DFT results

| crystal | symmetry | case | method | real part of the refractive index at 589 nm (provided the direct gap exceeds the photon energy) | optical birefringence at λ = 589 nm (provided ħω is below the direct bandgap) |
|---|---|---|---|---|---|
| RbMgBO₃ | P2₁3 | gap: HSE06, wavelength: 589, thickness: 500 | r2SCAN with independent particles and HSE06's gap, at 589 nm | 1.58 | 0.000 |
| TiSn₅O₁₂ | P2/c | gap: HSE06, wavelength: 589, thickness: 500 | r2SCAN+rVV10 with independent particles and HSE06's gap, at 589 nm | 2.07 | 0.045 |
| Cu3PS4 | Pmn21 | gap: HSE06, wavelength: 589, thickness: 500 | r2SCAN with independent particles and HSE06's gap, at 589 nm | 3.06 | 0.037 |
| Tl₃Y₅O₁₂ | R3̄ | gap: HSE06, wavelength: 589, thickness: 500 | r2SCAN with independent particles and HSE06's gap, at 589 nm | 2.14 | 0.032 |
| K2TaNbO6 | P4mm | gap: HSE06, wavelength: 589, thickness: 500 | r2SCAN with independent particles and HSE06's gap, at 589 nm | 2.20 | 0.085 |
| CsKAgNbS₄ | C2/c | gap: HSE06, wavelength: 589, thickness: 500 | r2SCAN with independent particles and HSE06's gap, at 589 nm | 2.29 | 0.140 |
| Gd₁₂Ga₄O₂₃ | Pm | gap: HSE06, wavelength: 589, thickness: 500 | r2SCAN with independent particles and HSE06's gap, at 589 nm | 2.09 | 0.030 |
| TlZnScSe₃ | R3m | gap: HSE06, wavelength: 589, thickness: 500 | r2SCAN with independent particles and HSE06's gap, at 589 nm | 3.13 | 0.229 |
| SrCa(SO₄)₂ | Pmmn | gap: HSE06, wavelength: 589, thickness: 500 | r2SCAN with independent particles and HSE06's gap, at 589 nm | 1.61 | 0.038 |
| Ba₄Sr₄Y₄Al₃SiO₁₇N₂F | Cm | gap: HSE06, wavelength: 589, thickness: 500 | r2SCAN with independent particles and HSE06's gap, at 589 nm | 1.97 | 0.020 |
| Ni₃MnO₄ | I4/mmm | gap: HSE06, wavelength: 589, thickness: 500 | r2SCAN+U with independent particles and HSE06's gap, at 589 nm | 2.26 | 0.076 |
| Si₅C₅H₂ | P3m1 | gap: HSE06, wavelength: 589, thickness: 500 | r2SCAN with independent particles and HSE06's gap, at 589 nm | 2.37 | 0.033 |